| crystal | space group | system | functional | remark | isotropic ¹¹⁵In hyperfine coupling a [MHz] | axial ¹¹⁵In hyperfine coupling b (A∥ = a + 2b) [MHz] |
|---|---|---|---|---|---|---|
| bixbyite In2O3 | Ia-3 | Al on In's site next to Mo on In's site, charge +1, spin 1, on the In site with 6 O at a mean 2.18 Å and the In site with 6 O at a mean 2.19 Å, about C1 symmetry, nucleus: In with 6 O at 2.13 to 2.26 Å, 3.39 Å from the atom with the most spin | DD-PBE0 on HSE06 geometries | rough, as it's sensitive to the k-mesh; the isotropic part lacks core polarization | 111 | 2.24 |